Compound, Symmetry, Case, Method, Remark, 0–0 transition energy for hole capture starting from charge state -1 [eV], "Lattice reorganization energy λ (h⁺ capture, initial q = -1) [eV]", Average vibrational quantum for hole capture by a center of charge -1 [meV], "Huang–Rhys factor S (lower bound, hole capture, q = -1)", Classical barrier for nonradiative hole capture in charge state -1 [eV], Emission bandwidth at room temperature for hole capture by a center of charge -1 [eV]
monoclinic ordered Sc0.125Al0.875N, No. 8, "interstitial gold (Au_i), atomically ordered alloy", r²SCAN with HSE06 band edges, a lower state may be missing, 3.87, 0.84, 63, 13.3, 2.74, 0.59